Calculated properties

- Ni at the Σ3 (111)[1-10] symmetric tilt grain boundary in bcc W, most stable interstitial site, one solute atom per 0.70 nm²: DFT-r2SCAN (remark: this method missed its lab check) segregation energy relative to a substitutional site in bulk W (negative = favorable segregation) -2.06 eV